The Cl_O-In_Zn complex in ZnO was studied in HSE06 hybrid DFT, where its pairing energy for p-type limit, E_F = E_v (positive means attraction) equals -0.76 eV, its pairing energy for E_F = E_v + E_g/2 (positive means attraction) equals -0.76 eV, its pairing energy for n-type limit, E_F = E_c (positive means attraction) equals -0.76 eV and its pairing energy for neutral defects (positive means attraction) equals -0.76 eV. Within r2SCAN with HSE06 band edges, Mo_V in sulvanite (Cu₃VS₄) (remark: further charges may be stable) is found to have an unpaired-spin count for q = +1 of 0.00 and an unpaired-spin count for q = 0 of 1. Within r2SCAN meta-GGA, Lu₂Cr₂C₃ (20-1) (C2/m, No. 12) (outermost layer Lu, subsurface C) is found to have a vacuum work function of 3.38 eV. Within HSE06 hybrid DFT, Ag₂BeGeS₄ (001) (I-4, No. 82) (outermost layer a half layer of AgBe, subsurface 2 S, from the bulk band edges) is found to have an electron affinity (EA) of 4.24 eV. ZnIn₄P₄S (01-120) (R3m, No. 160) (outermost layer ZnIn₄P₄S, subsurface ZnIn₄P₄S, from the bulk band edges) was studied in HSE06 hybrid DFT, where its electron affinity (EA) equals 3.98 eV. Within HSE06 hybrid DFT, Niᵢ migration in zinc blende BN (+2 charge state, unpaired electrons: 2) is found to have a three-dimensional migration energy of 1.55 eV. Within r2SCAN+rVV10, Ba₃SrCa₂Te₆ (100) (C2/m, No. 12) (outermost layer Te, subsurface BaCaTe, from the bulk band edges) is found to have an electron affinity (EA) of 2.89 eV. The (112) surface of CuFe2InSe4 (I-42m) (ending in CuFe2In over Se, from the bulk band edges) was studied in r2SCAN meta-GGA, where its ionisation energy equals 4.21 eV. The O_S-V_W complex in 2H-WS₂ was studied in r2SCAN meta-GGA, where its pairing energy for O_S⁰ + V_W⁰ ⇌ (O_S-V_W)⁰ (positive means attraction) equals 0.33 eV, its pairing energy for O_S⁰ + V_W⁻ ⇌ (O_S-V_W)⁻ (positive means attraction) equals 0.42 eV and its pairing energy for O_S⁰ + V_W²⁻ ⇌ (O_S-V_W)²⁻ (positive means attraction) equals 0.45 eV. NbRh (100) (P4/mmm, No. 123) (outermost layer a half layer of Rh, subsurface Nb) was studied in r2SCAN meta-GGA, where its vacuum work function equals 4.12 eV. Within HSE06 hybrid DFT, a disordered solid solution of Mg(V₀.₇₅Al₀.₂₅)₂O₄ (I4₁/a, No. 88) is found to have a calculated band gap of 2.89 eV. Siᵢ in monoclinic HfO₂ (P2₁/c, No. 14) was studied in HSE06 hybrid DFT (remark: further charges may be stable), where its (4+/2+) charge transition level above the VBM equals 3.24 eV, its (4+/2+) charge transition level below the CBM equals 2.48 eV, its (2+/0) charge transition level above the VBM equals 4.67 eV and its (2+/0) charge transition level below the CBM equals 1.05 eV. Within r2SCAN meta-GGA, delafossite AgNiO₂ (R-3m, No. 166) is found to have a J_s of 0.26 T and a spin polarization P at the Fermi energy of 100 %. Ba₂TeSe (10-14) (R-3m, No. 166) (outermost layer Ba₂TeSe, subsurface Ba₂TeSe, from the bulk band edges) was studied in r2SCAN+rVV10, where its electron affinity (EA) equals 2.52 eV. Within r2SCAN with HSE06 band edges, interstitial Ag in anatase TiO2 (I41/amd) (in the growth that favours it most) (remark: further charges may be stable) is found to have a defect formation energy with E_F halfway between the VBM and CBM of 1.84 eV. Within r2SCAN meta-GGA, Ba₂CaWN₄ (Fddd, No. 70) is found to have a nearest-neighbour W–N distance of 1.87 angstrom, a nearest-neighbour Ca–N distance of 2.42 angstrom and a nearest-neighbour Ba–N distance of 2.67 angstrom.